DFT results

At the rev-vdW-DF2 level, atomic H adsorbed on Si-terminated CoSi2(111) precovered with 1.8 PF3 per nm² (1.12 nm² cell) shows a d(H_ads–Co_surf), shortest of 1.61 Å and a d(H_ads–Si_surf), shortest of 1.72 Å.